* monoclinic Cd<sub>6</sub>S<sub>4</sub>SeTe in Cm, #8: PBEsol (remark: doubtful: the cell and its end members may not have kept one structure) energy of mixing from Cd3S2Te and Cd3S2Se in the C2/m structure 4.815 meV/atom